First-principles data

CuInBi [P63mc, No. 186] / optB88-vdW (remark: without LO-TO splitting) / top zone-centre optical mode 139 cm^-1
SrTa2O6 [C2/m, No. 12], shear strain of +1.2% between the [100] and [010] directions / DFT-PBEsol (remark: without LO-TO splitting) / top zone-centre optical mode 843 cm^-1
Ti2N2O [C2/m, No. 12], lattice parameters set to Hf2N2O values / SevenNet-l3i5 (machine-learned potential) (remark: without LO-TO splitting) / top zone-centre optical mode 667 cm^-1
Zn2TeSe [Cm, No. 8], (001) biaxial strain, ε_∥ = +2.4%, ε_⊥ = 0 / DFT-r2SCAN (remark: without LO-TO splitting) / top zone-centre optical mode 223 cm^-1
Ta2CoAl3 [R-3m, No. 166], uniaxial strain ∥ [11-20]: +0.5% / DFT-PBEsol (remark: without LO-TO splitting) / top zone-centre optical mode 548 cm^-1
Na2ZrCl6 [R-3, No. 148] / PET-OMAD-S+D3(BJ) (machine-learned potential) (remark: without LO-TO splitting) / top zone-centre optical mode 316 cm^-1
KNa2Au3SbP [R3m] / DFT-PBEsol (remark: without LO-TO splitting) / top zone-centre optical mode 330 cm^-1
TlCdRhBr6 [P312, No. 149] / DFT-PBEsol (remark: without LO-TO splitting) / top zone-centre optical mode 250 cm^-1